{"formula": "HCl-exposed β-Si₃N₄(101̄0) with 4.5 NH₂/nm² and 4.5 NH/nm², after 3.0 HCl/nm² had adsorbed", "case": "1.32 nm² cell", "xc": "RPBE//r2SCAN+rVV10", "shift of the vacuum level from the unmodified surface (against the potential deep in the slab) [eV]": 1.45}